Within PBE, Mg$_2$Fe$_2$SnSb [Pnma, #62] is found to have a total magnetic moment per atom of 0.70 μB per atom.